Simulation summary

formula  functional  result
tetragonal MgF2(100)/cubic HfO2(111)  r2SCAN+rVV10  work of separation per unit area 1.31 J/m2; shortest distance across the interface 1.98 angstrom; interfacial dipole energy 0.468 eV
Pt3Sn(111) on SrO-ended SrTiO3(001) (cubic perovskite type)  r2SCAN+rVV10  interfacial separation 2.65 angstrom